Simulation summary

SiH2I2 adsorbed on bare θ-TaN(0001), ending in Ta, coverage 1.12 per nm², reacted: split into SiH2 (on Ta) and 2 × I (on Ta), 2 I-Si bonds opened
functional: r2SCAN+rVV10
remark: the surface is metastable, as it has a lower form
length of the shortest adsorbate-to-surface I-Ta bond: 2.81 Å
length of the shortest adsorbate-to-surface Si-Ta bond: 2.50 Å
length of the shortest adsorbate-to-surface H-Ta bond: 1.90 Å